DFT results

Formula & Symmetry & System & Method & Remark & Result \\
\hline
C15 NbCo2 & Fd-3m & Rh substituting for Nb, 1 in 8 & HSE06 & doubtful: the cells may be in different spin or electronic states, so their differences needn't come from the stated change & ΔE$_{sub}$ -13.5 eV \\
CaPbS$_{2}$ & P4/mmm & - & PBEsol & - & calculated E$_{g}$ 0.5 eV \\
Ba$_{2}$NiO$_{4}$ & I4/mmm & - & PBEsol+DMFT & - & highest long-lived on-site d-electron moment in the paramagnetic (PM) phase 0.186 μ_B; max. d-shell μ$_{inst}$ 1.237 μ_B \\
BaCu$_{2}$Al & P6$_{3}$/mmc & (10$\bar{1}$0) slab, 7.4 Å film & r2SCAN & - & γ$_{surf}$ 1.1 J m-2 \\
Hf$_{5}$Nb$_{4}$C$_{6}$ & P1 & - & PET-OMAD-S (machine-learned potential) & - & K$_{0}$ 179 GPa \\
ordered In$_{0.2}$Al$_{0.8}$P$_{0.2}$As$_{0.8}$ & Cm & (010) slab, 4.0 Å film & rMS-RPBEl & - & E$_{vac}$ − E$_{CBM}$ 3.5 eV \\
K$_{2}$CaSn$_{2}$S$_{4}$ & C2/m & (010) slab, 8.1 Å film & optPBE-vdW & - & E$_{vac}$ − E$_{CBM}$ 3.3 eV \\
Ti$_{2}$Cr$_{2}$C$_{3}$N & R$\bar{3}$m & - & r2SCAN & - & density of states within about 0.4 eV of the Fermi energy 0.520 states/eV per atom \\
BiAlTe$_{3}$ & P2$_{1}$/m & - & LDA & doubtful: it includes the strain energy of another functional's geometry & formation enthalpy -0.2 eV atom⁻¹ \\
Au8Sn & I4/mmm & (001) surface, 4.1 Å film & HSE06 & doubtful: it includes the strain energy of another functional's geometry & γ$_{surf}$ 0.9 J m-2 \\
Y$_{6}$In$_{2}$CO & Fm$\bar{3}$m & $\mathrm{In_{Y}}^{0}$ center, 30-atom cell, from the pure elements & vdW-DF2 & doubtful: it includes the strain energy of another functional's geometry & E$_{form}$ 1.8 eV \\
CoPtNi$_{2}$ & I$\bar{4}$m2 & (100) slab, 3.6 Å film & PBEsol & - & WF 5.2 eV \\
α-elemental tin & - & $\mathrm{Rh_{Sn}}$ center, 1 in 32 & PET-OMat-S (machine-learned potential) & - & ΔE$_{sub}$ 0.8 eV \\
TlCuPSe3 & P21/c & Mg substituting for Tl, 1 in 8 & r2SCAN & doubtful: a label or description may not fit the structure that was computed & average distance from the dopant site to its nearest neighbor 2.595 Å \\
ordered InAs$_{0.75}$Sb$_{0.25}$ & I$\bar{4}$2m & $\mathrm{V_{As}}^{0}$ center (site 1 of 2), 32-atom cell & r2SCAN & - & avg. 1NN radial relaxation around the defect (+ outward, − inward) -0.222 Å; maximum change in position of a host atom 0.231 Å \\
AgNi$_{5}$Te$_{8}$ & I$\bar{4}$m2 & - & PBEsol & - & density of states within about 0.4 eV of the Fermi energy 0.626 states/eV per atom \\